[r2SCAN meta-GGA] a-InGaZnO₄ at a low density of 5.53 g/cm³, In atom (bonded to 5 O; to 6 O without the defect; 2.30 Å from the defect) at an O vacancy (charge +2; the missing O was bonded to 1 In and 2 Ga; nearest metals In at 2.3 Å, Ga at 2.5 Å, Zn at 2.9 Å, Ga at 3.1 Å and Ga at 3.5 Å) (remark: such values missed their lab check, which had only other elements; a learned potential made the glass): ¹¹⁵In quadrupole coupling C_Q (eQV_zz/h) = 242 MHz, electric-field-gradient (EFG) asymmetry η = 0.36
[HSE06 on r2SCAN geometries] a-In₂O₃, In atom (neighbours O at 2.11, 2.15, 2.21, 2.25 and 2.31 Å; H at 1.90 Å; nearest metal In at 3.18 Å; 1.9 Å from the defect) at interstitial H (charge -1; as H on metal; nearest metals In at 1.9 Å, In at 2.0 Å, In at 2.8 Å, In at 2.8 Å and In at 3.1 Å) (remark: such values missed their lab check, which had only other elements; a learned potential made the glass; usually not the lowest form at this charge; includes a lasting rearrangement of the glass): ¹¹⁵In quadrupole coupling C_Q (eQV_zz/h) = -197 MHz, electric-field-gradient (EFG) asymmetry η = 0.64